| crystal | theory | remark | result |
|---|---|---|---|
| Al(100) (Fm-3m)/Ba3SnO(100) (Pm-3m), fit 3 | r²SCAN+rVV10 | - | ideal work of separation (W_sep) 1.41 J/m^2; shortest distance across the interface 3.70 Å; contact potential 1.66 eV |
| ZnGeN2(100) (Pna21)/ZnO(10-10) (P63mc) | r²SCAN+rVV10 | - | ideal work of separation (W_sep) 3.11 J/m^2; shortest distance across the interface 1.85 Å; interface dipole Δ 0.496 eV |
| P63/mmc Nb2GaC(0001) on Fm-3m SrCl2(111) | r²SCAN+rVV10 | this method failed a lab check: work of separation | ideal work of separation (W_sep) 0.935 J/m^2 |
| Li2S(110) (Fm-3m)/CuGaS2(101) (I-42d) | r²SCAN+rVV10 | - | ideal work of separation (W_sep) 0.849 J/m^2; shortest distance across the interface 2.28 Å; interface dipole Δ -1.36 eV |
| LaZn5(0001) (P6/mmm)/Te2O5(001) (P21) | r²SCAN+rVV10 | this method failed a lab check: work of separation | ideal work of separation (W_sep) 3.14 J/m^2 |
| Cmcm ZrSi2(010) on I4/mcm Co2B(211) | r²SCAN+rVV10 | - | ideal work of separation (W_sep) 4.40 J/m^2; shortest distance across the interface 2.07 Å; contact potential 0.427 eV |
| TaB2(10-11) (P6/mmm)/Ni(110) (Fm-3m) | r²SCAN+rVV10 | - | ideal work of separation (W_sep) 3.64 J/m^2; shortest distance across the interface 1.90 Å; contact potential 0.149 eV |
| As2Te3(100) (C2/m)/Ba2TiO4(10-1) (P21/c) | r²SCAN+rVV10 | - | ideal work of separation (W_sep) 0.378 J/m^2; shortest distance across the interface 2.74 Å; interface dipole Δ 0.333 eV |